DFT results

formula & space group & theory & remark & excess enthalpy over a mechanical mixture of C2/m Sr₂Bi₂O₂Se₃ and C2/m Ba₂Bi₂O₂Se₃ [meV/atom] \\
\hline
BaSrBi₂O₂Se₃ & Cm, monoclinic & vdW-DF3-opt1 & doubtful: it includes the strain energy of another functional's geometry & 4.546 \\